crystal, case, method, remark, "E(+1/0) − E_V, with E_V of amorphous In2O3 [eV]"
an O vacancy with added S near the interface of amorphous HfO2 on amorphous In2O3, 5.4 Å into the amorphous HfO2 from interface 1, DFT-r2SCAN, one site in one model; a metastable level in HSE06; the same calculation in HSE06 missed its lab check, 0.44